Simulation summary

c-BN, vacancy-S pair (Vac_N–S_N), charge +1, spin 1/2, about Cs symmetry, nucleus: B with 3 N at 1.54 to 1.66 Å and 1 B at 2.00 Å, 2.71 Å from the atom with the most spin by r2SCAN on HSE06 geometries (remark: a lower, rearranged state exists; in a test radical the isotropic part was over 25% off the all-electron value) => isotropic ¹¹B hyperfine coupling constant 70.7 MHz, b(¹¹B) (A∥ = a + 2b) 9.98 MHz